DFT results

When CoSi (Fm-3m) is calculated with PBEsol, the density of states N(E) averaged over approximately E_F ± 0.2 eV is 0.719 states/eV per atom and the energy relative to the P213 phase is 760.6 meV atom⁻¹.